crystal, space group, theory, K_0 [GPa]
Co13Cu3, Amm2, r2SCAN, 206
AgCr5S8, "P21/m, no. 11", r2SCAN, 65
Ca2YBiO6, "R3, no. 146", r2SCAN, 128
Hf2Co12P7, "P-6, no. 174", r2SCAN, 236